Simulation summary

## Ir6MoTi5 [Pm, no. 6]
DFT (PBEsol) results
shortest Mo nearest-neighbour distance: 2.603 Å
longest Mo–neighbour distance in the first coordination sphere: 3.008 Å